DFT results

MgIn$_4$ [P4/mmm, #123] / r²SCAN / permittivity at 633 nm (ε1) -42 / permittivity at 633 nm (ε2) 14
MgIn$_4$Sn [P$\bar{6}$m2, #187] / r²SCAN / permittivity at 633 nm (ε1) -43 / permittivity at 633 nm (ε2) 16
Ta$_2$V$_3$Ge [R$\bar{3}$m, #166] / r²SCAN / permittivity at 633 nm (ε1) 4.5 / permittivity at 633 nm (ε2) 28
CaAg2Zn10 [Fmmm] / r²SCAN / permittivity at 633 nm (ε1) -21 / permittivity at 633 nm (ε2) 17
TiPtZn$_2$ [P2$_1$/m, #11] / r²SCAN / permittivity at 633 nm (ε1) -2.6 / permittivity at 633 nm (ε2) 22
DyRhSn [P-62m] / r²SCAN / permittivity at 633 nm (ε1) 9.8 / permittivity at 633 nm (ε2) 16
La$_2$Pt$_4$Ge$_3$As [P$\bar{4}$m2, #115] / r²SCAN / permittivity at 633 nm (ε1) -0.15 / permittivity at 633 nm (ε2) 15
IrTe$_5$ [C2/m, #12] / r²SCAN+rVV10 / permittivity at 633 nm (ε1) -8.2 / permittivity at 633 nm (ε2) 20
Ca$_2$Ir$_5$B$_4$ [Fmmm, #69] / r²SCAN / permittivity at 633 nm (ε1) 6.2 / permittivity at 633 nm (ε2) 15
Mn$_2$Al$_3$ [I4/mmm, #139] / r²SCAN / permittivity at 633 nm (ε1) -3.3 / permittivity at 633 nm (ε2) 26
MgRhSn [P4/nmm] / r²SCAN / permittivity at 633 nm (ε1) -0.32 / permittivity at 633 nm (ε2) 18
PdPt$_3$In [Pnma, #62] / r²SCAN / permittivity at 633 nm (ε1) -7.0 / permittivity at 633 nm (ε2) 23
Y$_2$CuZn [Fm$\bar{3}$m, #225] / r²SCAN / permittivity at 633 nm (ε1) -1.0 / permittivity at 633 nm (ε2) 12
La$_2$Pd$_2$Cu [C2/m, #12] / r²SCAN / permittivity at 633 nm (ε1) -1.9 / permittivity at 633 nm (ε2) 13
Ni$_8$As$_2$P [Immm, #71] / r²SCAN / permittivity at 633 nm (ε1) -4.8 / permittivity at 633 nm (ε2) 19
Ti$_5$AlSb$_2$ [I4/mcm, #140] / r²SCAN / permittivity at 633 nm (ε1) 0.55 / permittivity at 633 nm (ε2) 16
LaNb2N4 [Cmcm] / r²SCAN / permittivity at 633 nm (ε1) 11 / permittivity at 633 nm (ε2) 9.8
TiSnSe$_3$ [P2$_1$/m, #11] / r²SCAN+rVV10 / permittivity at 633 nm (ε1) 6.3 / permittivity at 633 nm (ε2) 7.2
VRh [P4/mmm] / r²SCAN / permittivity at 633 nm (ε1) 2.4 / permittivity at 633 nm (ε2) 48
ScMgCo [Cmcm, #63] / r²SCAN / permittivity at 633 nm (ε1) -5.7 / permittivity at 633 nm (ε2) 21
HfTi3C2Sb2 [P3m1] / r²SCAN / permittivity at 633 nm (ε1) -3.6 / permittivity at 633 nm (ε2) 21
Ni5SiP [P4/mmm] / r²SCAN / permittivity at 633 nm (ε1) -6.1 / permittivity at 633 nm (ε2) 20
GdNi5 [P6/mmm] / r²SCAN / permittivity at 633 nm (ε1) -6.2 / permittivity at 633 nm (ε2) 25
Y$_3$Mg$_3$IrPt$_2$ [P$\bar{6}$2m, #189] / r²SCAN / permittivity at 633 nm (ε1) -7.8 / permittivity at 633 nm (ε2) 18